DFT results

- B4AsP3 (space group P63mc), (10-10) surface: r2SCAN+rVV10 specific surface energy 1.63 J/m^2
- AlZr$_3$Si$_2$Se$_3$ (space group P2$_1$/m): r²SCAN bulk modulus K 109 GPa
- ScNb$_3$O$_6$ (space group R-3): HSE06 computed direct band gap 1.04 eV
- cubic CoO (space group Fm-3m): HSE06 total magnetic moment per atom 0.00 μB/atom
- FeCoAs$_4$ (space group P2/m): r²SCAN bulk modulus K 135 GPa
- HoGa$_2$ (10-11) surface (space group P6/mmm): r²SCAN (remark: on (10−11), next to Ho) H$_2$ dissociation barrier starting from the gas-phase molecule at the r2SCAN level 0.17 eV, r²SCAN barrier height ΔE‡ for dissociating adsorbed H$_2$ 0.41 eV, E$_{TS}$(H$_2$ dissociation, r²SCAN) 0.17 eV
- KBa3Si5B7O24 (space group P3): r²SCAN total magnetic moment per atom 0.00 μB/atom
- Cs$_2$NbI$_4$F$_2$ (space group I4/mmm): r2SCAN+rVV10 D$_{calc}$ 4.28 g cm⁻³, formation energy ΔE$_{cp}$ relative to the most competing phases 20 meV per atom, cohesive energy per atom 3.66 eV/atom
- SrGeO$_2$(OH)$_2$ (space group Fdd2): HSE06 HSE06 Fermi surface complexity factor for electrons 1, HSE06 electron effective mass along the lightest direction 0.43 m_0, HSE06 electron effective mass along the heaviest direction 0.45 m_0, HSE06 minimum direct CB1–CB2 splitting near the CBM 2.7 eV, assured n-type complexity factor calculated with the HSE06 hybrid functional 1, assured DOS mass m$_d$* for electrons from HSE06 0.43 m_0
- CdB$_2$O$_4$ (space group I-4): HSE06 computed direct band gap 6.19 eV, D$_{calc}$ 5.08 g cm⁻³, formation energy ΔE$_{cp}$ relative to the most competing phases 64 meV per atom
- PrTh$_3$Al$_8$ (space group Pmmn): r²SCAN (remark: 4f moments left out) total magnetic moment per atom 0.02 μB/atom
- ScTiGa$_4$ (116) surface (space group I-4m2): r²SCAN specific surface energy 1.22 J/m^2